Simulation summary

crystal; symmetry; method; result
CsRbGa2As2O7; Imm2; r2SCAN meta-GGA; "electron density of states mass 2.1 m_e; effective density of conduction states at 300 K 7.8e+19 per cm³; distance to the next conduction band 0.76 eV; hole mass 2.9 m_e; hole density of states mass 8.1 m_e; effective density of valence states at 300 K 5.8e+20 per cm³"
Cs₂AgYBr₆; No. 225; r2SCAN+rVV10; "electron density of states mass 1.0 m_e; effective density of conduction states at 300 K 2.6e+19 per cm³; distance to the next conduction band 0.12 eV; hole mass 0.88 m_e; hole density of states mass 7.1 m_e; effective density of valence states at 300 K 4.7e+20 per cm³"
K₂ZrI₂Cl₄; No. 139; r2SCAN+rVV10; "electron density of states mass 5.3 m_e; effective density of conduction states at 300 K 3e+20 per cm³; distance to the next conduction band 0.00 eV; hole mass 1.5 m_e; hole density of states mass 2.2 m_e; effective density of valence states at 300 K 8e+19 per cm³"
K₂NiCl₆; No. 225; r2SCAN+U+rVV10; "electron density of states mass 1.5 m_e; effective density of conduction states at 300 K 4.6e+19 per cm³; distance to the next conduction band 0.76 eV; hole mass 1.7 m_e; hole density of states mass 6.7 m_e; effective density of valence states at 300 K 4.4e+20 per cm³"
NaLi₂VBr₆; No. 146; r2SCAN+U+rVV10; "electron density of states mass 2.4 m_e; effective density of conduction states at 300 K 9.4e+19 per cm³; distance to the next conduction band of its spin 1.40 eV; distance to the conduction bottom of the other spin 1.30 eV; hole mass 4.1 m_e; hole density of states mass 6.3 m_e"
C₁₃H₁₆N₂O₂; No. 9; r2SCAN+rVV10; "electron density of states mass 5.1 m_e; effective density of conduction states at 300 K 2.9e+20 per cm³; distance to the next conduction band 0.00 eV; hole mass 30 m_e; hole density of states mass 16 m_e; effective density of valence states at 300 K 1.5e+21 per cm³"
Cu₂Pt₃O₈; No. 2; r2SCAN meta-GGA; "electron density of states mass 12 m_e; effective density of conduction states at 300 K 1.1e+21 per cm³; distance to the next conduction band of its spin 1.09 eV; hole mass 4.0 m_e; hole density of states mass 6.2 m_e; effective density of valence states at 300 K 3.9e+20 per cm³"
Cs₂AmF₆; No. 164; r2SCAN meta-GGA; "electron density of states mass 18 m_e; effective density of conduction states at 300 K 1.9e+21 per cm³; distance to the next conduction band of its spin 0.08 eV; distance to the conduction bottom of the other spin 1.90 eV; hole mass 46 m_e; hole density of states mass 16 m_e"
NbMoBr6Cl4; P1; r2SCAN+U+rVV10; "electron density of states mass 3.1 m_e; effective density of conduction states at 300 K 1.4e+20 per cm³; distance to the next conduction band of its spin 0.19 eV; distance to the conduction bottom of the other spin 0.87 eV; hole mass 7.4 m_e; hole density of states mass 4.8 m_e"
CaCu₃Pt₄O₁₂; No. 204; r2SCAN meta-GGA; "electron density of states mass 2.4 m_e; effective density of conduction states at 300 K 9.5e+19 per cm³; distance to the next conduction band of its spin 0.00 eV; hole mass 2.8 m_e; hole density of states mass 10 m_e; effective density of valence states at 300 K 8e+20 per cm³"
C13H11BrO5; P-1; r2SCAN+rVV10; "electron density of states mass 3.9 m_e; effective density of conduction states at 300 K 2e+20 per cm³; distance to the next conduction band 0.08 eV; hole mass 16 m_e; hole density of states mass 14 m_e; effective density of valence states at 300 K 1.2e+21 per cm³"
BaErReN₄; No. 11; r2SCAN meta-GGA; "electron density of states mass 3.0 m_e; effective density of conduction states at 300 K 1.3e+20 per cm³; distance to the next conduction band 0.40 eV; hole mass 2.2 m_e; hole density of states mass 3.9 m_e; effective density of valence states at 300 K 1.9e+20 per cm³"